Simulation summary

amorphous indium zinc oxide (In:Zn = 2:1 in atomic ratio) with interstitial hydrogen, 168-atom sample no. 1
functional: DD-PBE0
remark: a learned potential made the glass; the activation energy is too high, to judge by measurements
long-range Em from the lowest-energy site in the +1 charge state: 1.35 eV

H at an interstitial site in amorphous In-Ga-Zn oxide (In:Ga:Zn = 5:1:3 at. ratio), 168-atom sample no. 3
functional: r2SCAN meta-GGA
remark: a learned potential made the glass; the activation energy is too high, to judge by measurements
long-range Em from the lowest-energy site in the +1 charge state: 1.34 eV

hydrogen interstitial (H_i) in low-density amorphous InGaZnO₄, density 4.75 g/cc, 168-atom sample no. 3
functional: HSE06 hybrid DFT
remark: a learned potential made the glass; the activation energy is too high, to judge by measurements
long-range Em from the lowest-energy site in the +1 charge state: 1.71 eV

amorphous indium zinc oxide (In:Zn = 1:3 in atomic ratio) with interstitial hydrogen, 153-atom sample no. 7
functional: HSE06 (relaxed in HSE06)
remark: a learned potential made the glass; the activation energy is too high, to judge by measurements; the highest saddle's energy is only estimated
long-range Em from the lowest-energy site in the +1 charge state: 1.39 eV

amorphous indium gallium oxide (In:Ga = 2:1 in atomic ratio) with interstitial hydrogen, 180-atom sample no. 4
functional: HSE06 (relaxed in HSE06)
remark: a learned potential made the glass; the activation energy is too high, to judge by measurements
long-range Em from the lowest-energy site in the +1 charge state: 1.22 eV

amorphous indium zinc oxide (In:Zn = 5:1 in atomic ratio) with interstitial hydrogen, 174-atom sample no. 6
functional: DD-PBE0
remark: a learned potential made the glass; the activation energy is too high, to judge by measurements
long-range Em from the lowest-energy site in the +1 charge state: 1.29 eV

an O vacancy in amorphous In-Ga-Zn oxide (In:Ga:Zn = 4:2:3), 168-atom sample no. 1
functional: HSE06 (relaxed in HSE06)
remark: a learned potential made the glass; not checked against measurements
long-range Em from the lowest-energy site in the +2 charge state: 1.64 eV

interstitial H in amorphous In-Ga-Zn oxide (In:Ga:Zn = 3:1:1), 168-atom sample no. 5
functional: HSE06 (relaxed in HSE06)
remark: a learned potential made the glass; the activation energy is too high, to judge by measurements
long-range Em from the lowest-energy site in the +1 charge state: 1.36 eV

an O vacancy in amorphous In-Ga oxide (In:Ga = 3:1), 180-atom sample no. 5
functional: HSE06 hybrid DFT
remark: a learned potential made the glass; not checked against measurements; corrected for the glass's own relaxation
long-range Em from the lowest-energy site in the +2 charge state: 1.62 eV

oxygen vacancy (V_O) in amorphous indium gallium zinc oxide with In:Ga:Zn = 1:4:1, 174-atom sample no. 4
functional: HSE06 hybrid DFT
remark: a learned potential made the glass; not checked against measurements
long-range Em from the lowest-energy site in the +2 charge state: 1.12 eV

an O vacancy in amorphous In-Ga oxide (In:Ga = 1:2), 180-atom sample no. 6
functional: r2SCAN meta-GGA
remark: a learned potential made the glass; not checked against measurements; corrected for the glass's own relaxation
long-range Em from the lowest-energy site in the +2 charge state: 1.62 eV

interstitial H in amorphous Ga-Zn oxide (Ga:Zn = 1:1), 162-atom sample no. 4
functional: HISS
remark: a learned potential made the glass; the activation energy is too high, to judge by measurements; the highest saddle's energy is only estimated
long-range Em from the lowest-energy site in the +1 charge state: 1.60 eV

interstitial H in amorphous In-Ga-Zn oxide (In:Ga:Zn = 2:1:1), 171-atom sample no. 8
functional: DD-PBE0
remark: a learned potential made the glass; the activation energy is too high, to judge by measurements
long-range Em from the lowest-energy site in the +1 charge state: 1.58 eV

interstitial H in amorphous In-Ga-Zn oxide (In:Ga:Zn = 2:2:1), 168-atom sample no. 1
functional: HSE06 (relaxed in HSE06)
remark: a learned potential made the glass; the activation energy is too high, to judge by measurements
long-range Em from the lowest-energy site in the +1 charge state: 1.38 eV

amorphous indium zinc oxide (In:Zn = 1:2 in atomic ratio) with interstitial hydrogen, 156-atom sample no. 2
functional: HSE06 hybrid DFT
remark: a learned potential made the glass; the activation energy is too high, to judge by measurements; corrected for the glass's own relaxation
long-range Em from the lowest-energy site in the +1 charge state: 1.50 eV

an O vacancy in amorphous Ga-Zn oxide (Ga:Zn = 5:1), 174-atom sample no. 1
functional: HSE06 (relaxed in HSE06)
remark: a learned potential made the glass; not checked against measurements; corrected for the glass's own relaxation; a lower path may be missing
long-range Em from the lowest-energy site in the +2 charge state: 1.96 eV